First-principles data

Task: estimate the PET-OMat-S (machine-learned potential) result for the (11-20) surface of V2CO (space group R-3m) (5.9 Å film).
Answer: surface energy γ 1.9 J/m²

Task: estimate the DFT (r2SCAN) result for KNaGa$_{3}$ (space group I4/mmm, No. 139).
Answer: DOS within ~0.4 eV of E$_{F}$ 0.133 states/eV per atom and highest Γ-point phonon frequency of the simulation cell 307.2 cm-1

Q: What does DFT (r2SCAN) give for ordered Sc$_{0.6}$Al$_{0.2}$In$_{0.2}$N (space group Cm, No. 8)?
A: The density is 5.181 g cm⁻³, the mean nearest-neighbor separation is 2.168 Å, the length of lattice vector a is 10.39 Å, the unit-cell edge length b is 3.164 Å, the cell parameter along the c axis is 7.749 Å and the ∠(a, c) of the conventional cell is 119.3 °.

Task: estimate the PET-OMat-S (machine-learned potential) result for a neutral Ni antisite on the B site in LaNi$_{2}$B$_{2}$C (lanthanum nickel borocarbide) (space group I4/mmm, No. 139) (30-atom supercell, referenced to the pure elements).
Answer: formation energy E$_{f}$ 1.8 eV

Task: estimate the DFT (PBEsol) result for the (010) face of MoGeSi (space group Cmmm, No. 65) (thickness t = 8.1 Å).
Answer: WF 4.4 eV

Task: estimate the DFT (PBE) result for the (11$\bar{2}$0) face of ordered In$_{0.5}$Al$_{0.5}$N (space group R3m, No. 160) (thickness t = 6.7 Å).
Answer: mean nearest-neighbor separation 1.915 Å, separation of the film's two opposite outermost atomic planes 5.407 Å and closest atom–atom distance 1.820 Å

Q: What does HSE03 give for Zn3CdP8 (space group C222)?
A: The calculated energy band gap is 1.5 eV.

Q: What does DFT (PBEsol) give for the (100) face of LaRhGe$_{3}$ (space group I4mm, No. 107) (thickness t = 6.6 Å)?
A: The DOS within ~0.2 eV of E$_{F}$ is 0.370 states/eV per atom.

Q: What does DFT (PBEsol) give for Al substituting for Ge (site 2 of 2) in Ge3SiO8 (space group C2) (1 in 6)?
A: The cell spin magnetic moment is 1 μB and the maximum site-projected spin moment is 0.166 μB.

Task: estimate the DFT (r2SCAN) result for the (010) face of ordered TiNiGe$_{0.5}$Si$_{0.5}$ (space group P2$_{1}$/m, No. 11) (thickness t = 7.3 Å).
Answer: WF 4.5 eV

Task: estimate the DFT (LDA) result for YTaBr$_{3}$Cl$_{5}$ (space group P1, No. 1).
Answer: cell volume per atom 27 Å3/atom

Task: estimate the rev-vdW-DF2 result for a neutral Sc vacancy in ScGe2SbTe5 (space group P3m1) (36-atom cell, from the pure elements).
Answer: formation energy E$_{f}$ 4.3 eV

Task: estimate the PET-MAD-S 1.6 (machine-learned potential) result for TiPtSi$_{2}$ (space group Pmn2$_{1}$, No. 31).
Answer: lowest zone-centre optic mode frequency (negative when imaginary) 95.79 cm-1

Task: estimate the r²SCAN0 result for ordered CsCd$_{0.5}$Hg$_{0.5}$Br$_{3}$ (space group P$\bar{3}$m1, No. 164).
Answer: calculated energy band gap 4.0 eV

Q: What does DFT (PBE) give for a neutral S-on-Co antisite in CoSbS (space group P213) (24-atom cell)?
A: The mean outward displacement of first-shell atoms from the defect site is 0.231 Å and the maximum host-atom displacement is 0.278 Å.

Q: What does HSE06@PBE give for ordered Si$_{0.5}$Ge$_{0.5}$O$_{2}$ (space group Cmmm, No. 65)?
A: The calculated largest energy gap near the Fermi level is 4.635 eV and the calculated gap between the highest occupied and lowest unoccupied levels is 4.635 eV.